DFT results

* CdZnS<sub>2</sub> (space group Pmc2<sub>1</sub>, No. 26): HSE06@PBE calculated direct band gap 2.443 eV
* WRuO<sub>4</sub> (space group P-42<sub>1</sub>m, No. 113), ε<sub>biax</sub> = +2% in the (001) plane: DFT (PBEsol) lattice parameter a 4.854 angstrom, lattice constant c 5.558 angstrom, ρ<sub>calc</sub> 8.850 g cm⁻³, avg. NN distance r<sub>NN</sub> 1.951 angstrom, shortest O–neighbor distance in the first coordination shell 1.902 angstrom, maximum distance from O to its first-shell neighbors 2.078 angstrom
* LiInPCl (space group R3m, No. 160): r2SCAN meta-GGA effective mass of electrons 0.47 m_0
* Pt<sub>2</sub>GeSi (space group Pmn2<sub>1</sub>, No. 31): PW91 mean density of states in a window of roughly ±0.2 eV centred on E<sub>F</sub> 0.246 states/eV per atom